tetragonal ScHfSn [P4/nmm, #129] was studied in DFT (PBEsol), where its energy of formation equals -0.54 eV/atom.
Within Boltzmann equation in the hybrid HSE06, Zn2NiSeO6 [R3] (temperature: 300, grain: 20) (remark: without scattering by spins) is found to have a mean lattice thermal conductivity at 300 K by the Boltzmann equation in HSE06 of 5.26 W/(m K), a lattice thermal conductivity in its worst direction at 300 K by the Boltzmann equation in HSE06 of 4.44 W/(m K), a ratio of the best direction's lattice thermal conductivity to the worst's at 300 K by the Boltzmann equation in HSE06 of 1.27 and a mean lattice thermal conductivity in HSE06 at 300 K in grains of 20 nm of 2.34 W/(m K).
tetragonal In2IrO6 [P42/mnm, #136] was studied in DFT (r2SCAN), where its net moment equals 0.00 μB/atom.
ilmenite-type potassium metaantimonate was studied in PBEsol, with HSE06's band energies, where its weighted hole mobility, the mobility times the density-of-states mass to the power 3/2 equals 56 cm²/(V s) and its hole mobility in the basal plane, where the crystal is tetragonal, trigonal or hexagonal equals 1 cm²/(V s).